Computed values

Calculations on the dissociation of adsorbed RuCl4 into adsorbed RuCl3 and Cl on Zn-precovered Ru(0001) (15.7 Zn atoms per nm²) (1.02 nm² cell) with harmonic transition-state theory on optB88-vdW//rev-vdW-DF2 (remark: the same calculation in rev-vdW-DF2 missed its lab check on clean surfaces' barriers; may be too fast, as any rise to the separated fragments isn't counted) yield a log10 of the forward rate constant in s⁻¹ at 200 °C of 7.3, a log10 of the forward rate constant in s⁻¹ at 300 °C of 8.4, a log10 of the forward rate constant in s⁻¹ at 400 °C of 9.2 and a log10 of the reactive sticking coefficient at 300 °C of 0.0. With harmonic transition-state theory on r2SCAN+rVV10//rev-vdW-DF2, we obtain for the reaction Ir(EtCp)(CO)2* → Ir(cyclo[C(CHCH3)CHCHCHCH])(CO)2* + H* on Ir(111) precovered with 7.4 O per nm² (1.61 nm² cell) (remark: the same calculation in rev-vdW-DF2 missed its lab check on clean surfaces' barriers; may be too fast, as any rise to the separated fragments isn't counted) a log10 of the forward rate constant in s⁻¹ at 200 °C of 4.8, a log10 of the forward rate constant in s⁻¹ at 300 °C of 6.2, a log10 of the forward rate constant in s⁻¹ at 400 °C of 7.2 and a decadic logarithm of the reactive sticking coefficient at 300 °C in the absence of blocking by the layer of 0.0.